DFT (r2SCAN) gives a dilute Ge solute in Ga2Hf5N3 (space group R-3m) a solution energy of Ge on the N site of 2.21 eV, a heat of solution of germanium on the nitrogen sublattice at the solubility limit of 3.15 eV and a misfit volume of substitutional germanium on the nitrogen sublattice of 17.3 Å3.